| compound | space group | method | me* [m0] |
|---|---|---|---|
| Li2AlH5 | P4/mmm | r²SCAN | 0.66 |
| K₂PdS₂ | Cmc2₁ | HSE06 | 0.73 |
| Hg₂Pb₂TeSe₃ | Fmm2 | r²SCAN | 0.22 |
| Cu₂ZnSnS₂Se₂ | C2 | HSE06 | 0.13 |